| compound | space group | case | functional | result |
|---|---|---|---|---|
| Mo9Se11 | P63/m | (10-11) surface | DFT-r2SCAN | surface formation energy 0.33 J/m² |
| ordered Mg$_{0.25}$Hg$_{0.25}$Zn$_{0.5}$Se | I$\bar{4}$2m | - | DD-RSH-CAM with spin-orbit coupling | theoretical E$_{g}$^dir − E$_{g}$ (DD-RSH-CAM) 0.00 eV |